According to r²SCAN, LaPdAuSn (P63mc) has a formation energy of -0.80 eV atom⁻¹.

At the r²SCAN level, K2PuF6 (Immm) shows a net spin moment of 0.44 μ_B/atom.